- Rb3AuBr2 (Immm): DFT-PBEsol bulk elastic modulus 13 GPa
- LaAu2ZnGa (I-4m2): DFT-PBEsol bulk elastic modulus 102 GPa